Computed values

Rb4HI2Cl [Cmmm] / PBEsol / ε∞ (isotropic average) 2.675 / isotropically averaged refractive index n(λ → ∞) 1.636